Computed values

the reaction MoCp2Cl2* + O* → Mo(cyclo[CCHCHCHCH])CpCl2* + OH* on Mo(110) precovered with 9.1 O per nm², 1.75 nm² cell
functional: rev-vdW-DF2
remark: this method missed its lab check on clean surfaces' barriers; the barrier may be far too high, as the path may not begin at the reactant's lowest pose
activation energy Ea (reference: reactants adsorbed separately): 1.65 eV

reaction Rh(EtCp)(cod)* + O* → Rh(cyclo[CCH2CH2CHCHCH2CH2CH])(EtCp)* + OH* on Rh(100), cod: 1,5-cyclooctadiene
functional: rev-vdW-DF2
remark: this method missed its lab check; an adsorbed state has a lower form, perhaps behind a barrier
activation energy Ea (reference: reactants adsorbed separately): 1.18 eV

step RuF5* + Al* → RuF4* + AlF* on Al-terminated RuAl(100) at a pre-existing Al coverage of 14.9 per nm², 1.07 nm² cell
functional: r²SCAN+rVV10//rev-vdW-DF2
remark: the same calculation in rev-vdW-DF2 missed its lab check on clean surfaces' barriers; the surface itself rearranges; it may split as it lands; the layer is metastable; the barrier may be too low, as DFT didn't follow the whole path; further bonds break past the saddle
activation energy Ea (reference: reactants adsorbed separately): 0.65 eV